Compound  Symmetry  Case  Theory  Remark  Result
NiScLaP₂  P6₃mc, hexagonal  (10-10) surface, 6.9 Å film  PBEsol+DMFT  -  largest lasting moment of a d shell in the paramagnet 0.109 μB; largest instantaneous moment of a d shell 1.034 μB; mass enhancement of the quasiparticles 1.129
CrCoS₂Br₂  P2₁/m, monoclinic  2D sheet, 1 layer  vdW-DF  doubtful: it includes the strain energy of another functional's geometry  energy of formation -0.73 eV per atom
Be₂MgP₂  P-3m1, trigonal  (11-20) surface, 9.1 Å film  HSEsol  -  electron affinity 3.77 eV
tetragonal magnesium cobalt hydride  -  Fe incorporated on the Co sublattice (Fe_Co), 1 in 8  SCAN  -  net spin moment of the cell 1 μB; largest spin moment on one atom 0.575 μB
Al₂CaBa₂P₄  P-1, triclinic  Sc incorporated on the Ca sublattice (Sc_Ca), 1 in 4  BLYP  -  calculated widest gap near the Fermi level 0.411 eV; calculated gap between filled and empty levels 0.000 eV
W5Mo5Ge6  P1  -  HSE06 hybrid DFT  -  density of states within about 0.4 eV of the Fermi level 0.478 states/eV per atom
CoIr₂  I4/mmm, tetragonal  (1 1 0) surface, 9.4 Å film  SevenNet-l3i5 (machine-learned potential)  -  surface energy 3.15 J/m²
Ru₃V  Pm-3m, cubic  (1 1 1) surface, 8.7 Å film  rMS-RPBEl  doubtful: it includes the strain energy of another functional's geometry  surface energy 2.38 J/m²
Ga2Sn2Bi  P4/mbm  -  r²SCAN+SOC  -  volume 25.1 Å³ per atom
NiInO₃  Pnma, orthorhombic  -  r2SCAN meta-GGA  -  volume 10.1 Å³ per atom
SnFeLaSrO₆  Pc, monoclinic  Zn incorporated on the Fe sublattice (Zn_Fe), 1 in 4  AM05  not the ground state; doubtful: it includes the strain energy of another functional's geometry  substitution energy 0.06 eV
Cu3AlTe4  P-43m  Co substituting for Al, 1 in 4  r²SCAN-L  -  density of states within about 0.4 eV of the Fermi level 0.519 states/eV per atom
palladium selenite  -  neutral antisite Pd on the Se sublattice (Pd_Se) in a sheet, 40-atom cell  AM05  -  calculated widest gap near the Fermi level 0.469 eV; calculated gap between filled and empty levels 0.469 eV
AlGa₄In₃Sb₈  Cm, monoclinic  neutral Ga-site vacancy (V_Ga) (site 4 of 4), 48-atom cell  HSE06 hybrid DFT  doubtful: a hybrid seldom loses a moment, so this one has probably kept a false state from its start  calculated gap between filled and empty levels 0.000 eV; net spin moment of the cell 0.000 μB; largest spin moment on one atom 0.000 μB
SnLa₂CaO₆  R-3, rhombohedral  Ta incorporated on the Sn sublattice (Ta_Sn), 1 in 4  GGA-PBEsol  -  calculated widest gap near the Fermi level 3.517 eV; calculated gap between filled and empty levels 0.465 eV
hexagonal Pd₂Ge  P-62m, hexagonal  Al incorporated on the Pd sublattice (Al_Pd) (4-fold site), 5.56% Al  DFT-LDA  -  density of states within about 0.4 eV of the Fermi level 0.227 states/eV per atom